DFT results

r²SCAN+rVV10 gives the band of the Si-O stretch of OH bonded to Si (mixed with the motion of the slab's own bonds; bend of OH bonded to Si; the higher in wavenumber of 2 such; one mode per cell) at the reacting site before the step B-O-H* + Hf(NMe2)4 → B-O-Hf(NMe2)3* + HNMe2 (earlier: BCl3 binds at O-H and loses Cl as HCl, then H2O replaces the grafted group's Cl with OH, releasing HCl (twice)) on α-cristobalite SiO2(101) with 4.9 single silanols per nm² (1.6 nm² cell) an average bond length for the stretching mode of 1.609 angstrom, a longitudinal Cartesian force constant between the bonded atoms of 29.5 eV/Å² and a relative weight of the specified vibration in the band of 53 %.